When Cd3SrLi9 (C2/m) is calculated with r²SCAN, the plasma frequency is 4.15 eV, the square root of the mean-square Fermi velocity is 6.23 ×10⁵ m/s, the λ × ρ0 is 19.3 ×10⁻¹⁶ Ω m², the minimum unscreened plasma frequency is 3.70 eV, the maximum plasma frequency is 4.84 eV and the resistivity scaling figure of merit ρλ for the best axis is 15.8 ×10⁻¹⁶ Ω m². When Ga3AgLa3 (C2/m) is calculated with r²SCAN, the plasma frequency is 1.89 eV, the square root of the mean-square Fermi velocity is 2.66 ×10⁵ m/s, the λ × ρ0 is 39.9 ×10⁻¹⁶ Ω m², the minimum unscreened plasma frequency is 1.39 eV, the maximum plasma frequency is 2.18 eV and the resistivity scaling figure of merit ρλ for the best axis is 30.2 ×10⁻¹⁶ Ω m². We ran r²SCAN on In5MnZr (P4/mmm) and found that its plasma frequency is 2.97 eV, its square root of the mean-square Fermi velocity is 5.16 ×10⁵ m/s, its λ × ρ0 is 32.6 ×10⁻¹⁶ Ω m², its minimum unscreened plasma frequency is 2.93 eV, its maximum plasma frequency is 2.98 eV and its resistivity scaling figure of merit ρλ for the best axis is 32.3 ×10⁻¹⁶ Ω m². We ran r²SCAN on Ni4Ca3Ge4 (Immm) and found that its plasma frequency is 3.91 eV, its square root of the mean-square Fermi velocity is 4.41 ×10⁵ m/s, its λ × ρ0 is 15.1 ×10⁻¹⁶ Ω m², its minimum unscreened plasma frequency is 2.51 eV, its maximum plasma frequency is 4.78 eV and its resistivity scaling figure of merit ρλ for the best axis is 10.4 ×10⁻¹⁶ Ω m². We ran r²SCAN on Cu2PdCa8 (Cm) and found that its plasma frequency is 2.59 eV, its square root of the mean-square Fermi velocity is 3.38 ×10⁵ m/s, its λ × ρ0 is 26.7 ×10⁻¹⁶ Ω m², its minimum unscreened plasma frequency is 2.27 eV, its maximum plasma frequency is 2.81 eV and its resistivity scaling figure of merit ρλ for the best axis is 24.2 ×10⁻¹⁶ Ω m². We ran r²SCAN on Ga2ZnY2 (P4/mbm) and found that its plasma frequency is 3.65 eV, its square root of the mean-square Fermi velocity is 5.29 ×10⁵ m/s, its λ × ρ0 is 20.5 ×10⁻¹⁶ Ω m², its minimum unscreened plasma frequency is 3.42 eV, its maximum plasma frequency is 3.75 eV and its resistivity scaling figure of merit ρλ for the best axis is 20.4 ×10⁻¹⁶ Ω m². We ran r2SCAN+rVV10 on La4BiSb2Se (P2/m) and found that its plasma frequency is 3.09 eV, its square root of the mean-square Fermi velocity is 6.47 ×10⁵ m/s, its λ × ρ0 is 33.3 ×10⁻¹⁶ Ω m², its minimum unscreened plasma frequency is 3.06 eV, its maximum plasma frequency is 3.12 eV and its resistivity scaling figure of merit ρλ for the best axis is 32.7 ×10⁻¹⁶ Ω m². We ran r²SCAN on Al2Pd9Fe (P4/mmm) and found that its plasma frequency is 3.27 eV, its square root of the mean-square Fermi velocity is 2.96 ×10⁵ m/s, its λ × ρ0 is 15.8 ×10⁻¹⁶ Ω m², its minimum unscreened plasma frequency is 2.14 eV, its maximum plasma frequency is 3.71 eV and its resistivity scaling figure of merit ρλ for the best axis is 12.6 ×10⁻¹⁶ Ω m².